Simulation summary

TiZn2GeO6 in R3 by PBEsol => longitudinal speed of sound in a polycrystal 7.547 km/s, transverse speed of sound in a polycrystal 4.038 km/s, elastic Debye temperature 626.6 K
Pt7Te in Fm-3m by PET-MAD-S 1.6 (machine-learned potential) => longitudinal speed of sound in a polycrystal 3.540 km/s, transverse speed of sound in a polycrystal 1.191 km/s, elastic Debye temperature 159.8 K
In9ZrHf2 in Fmmm by PBEsol => longitudinal speed of sound in a polycrystal 4.122 km/s, transverse speed of sound in a polycrystal 2.388 km/s, elastic Debye temperature 283.2 K
GaPtV6 in Pm-3 by PBEsol => longitudinal speed of sound in a polycrystal 6.226 km/s, transverse speed of sound in a polycrystal 3.328 km/s, elastic Debye temperature 467.0 K
AlGaPSb in Pmc21 by PBEsol => longitudinal speed of sound in a polycrystal 5.177 km/s, transverse speed of sound in a polycrystal 2.917 km/s, elastic Debye temperature 333.8 K
PbPdYLi in F-43m by BEEF-vdW => longitudinal speed of sound in a polycrystal 3.606 km/s, transverse speed of sound in a polycrystal 1.904 km/s, elastic Debye temperature 232.0 K
Sc2HfN2 in Immm by PBEsol => longitudinal speed of sound in a polycrystal 6.617 km/s, transverse speed of sound in a polycrystal 3.920 km/s, elastic Debye temperature 541.0 K
IrFe3 in Pm-3n by SevenNet-0 (machine-learned potential) => longitudinal speed of sound in a polycrystal 4.833 km/s, transverse speed of sound in a polycrystal 1.627 km/s, elastic Debye temperature 236.4 K
InCu4Ag in F-43m by SevenNet-0 (machine-learned potential) => longitudinal speed of sound in a polycrystal 4.095 km/s, transverse speed of sound in a polycrystal 1.733 km/s, elastic Debye temperature 239.6 K
AuRuNb6 in Pm-3 by SevenNet-l3i5 (machine-learned potential) => longitudinal speed of sound in a polycrystal 5.025 km/s, transverse speed of sound in a polycrystal 2.090 km/s, elastic Debye temperature 269.9 K
LiMgCuSn in F-43m by PET-OMAD-S (machine-learned potential) => longitudinal speed of sound in a polycrystal 4.142 km/s, transverse speed of sound in a polycrystal 2.106 km/s, elastic Debye temperature 277.5 K
Ni4ZrHfB4 in Cmmm by PBEsol => longitudinal speed of sound in a polycrystal 7.176 km/s, transverse speed of sound in a polycrystal 4.188 km/s, elastic Debye temperature 640.6 K
InZn2Ca2 in Immm by PBEsol => longitudinal speed of sound in a polycrystal 4.212 km/s, transverse speed of sound in a polycrystal 2.412 km/s, elastic Debye temperature 278.5 K
Ru2MoTi3 in Cmmm by PBEsol => longitudinal speed of sound in a polycrystal 6.300 km/s, transverse speed of sound in a polycrystal 3.249 km/s, elastic Debye temperature 444.4 K
Sn3Ir3Ru3In2Mg in Imm2 by PBEsol => longitudinal speed of sound in a polycrystal 4.889 km/s, transverse speed of sound in a polycrystal 2.568 km/s, elastic Debye temperature 338.8 K
ZrVRu2 in Fm-3m by MACE-MPA-0 (machine-learned potential) => longitudinal speed of sound in a polycrystal 5.016 km/s, transverse speed of sound in a polycrystal 2.183 km/s, elastic Debye temperature 293.2 K
CaSrSi in F-43m by PET-OMat-S (machine-learned potential) => longitudinal speed of sound in a polycrystal 4.787 km/s, transverse speed of sound in a polycrystal 2.787 km/s, elastic Debye temperature 284.6 K
GaAlIn4P2As4 in Cm by SevenNet-l3i5+D3(BJ) (machine-learned potential) => longitudinal speed of sound in a polycrystal 4.471 km/s, transverse speed of sound in a polycrystal 2.424 km/s, elastic Debye temperature 273.1 K
NiCo5 in P2/m by PBEsol => longitudinal speed of sound in a polycrystal 6.471 km/s, transverse speed of sound in a polycrystal 3.484 km/s, elastic Debye temperature 530.5 K
PdOsAs in F-43m by PET-OMat-S (machine-learned potential) => longitudinal speed of sound in a polycrystal 4.765 km/s, transverse speed of sound in a polycrystal 2.444 km/s, elastic Debye temperature 321.2 K
Sn2Sr4SiGe3 in Cm by PBEsol => longitudinal speed of sound in a polycrystal 3.989 km/s, transverse speed of sound in a polycrystal 2.319 km/s, elastic Debye temperature 255.4 K
Be5Zn in F-43m by MACE-MPA-0 (machine-learned potential) => longitudinal speed of sound in a polycrystal 8.855 km/s, transverse speed of sound in a polycrystal 5.754 km/s, elastic Debye temperature 910.3 K
Rh5IrSi4 in C2/m by PBEsol => longitudinal speed of sound in a polycrystal 6.110 km/s, transverse speed of sound in a polycrystal 3.190 km/s, elastic Debye temperature 443.7 K
Au3AgSr4P2Sb2 in Imm2 by PBEsol => longitudinal speed of sound in a polycrystal 3.719 km/s, transverse speed of sound in a polycrystal 2.093 km/s, elastic Debye temperature 237.1 K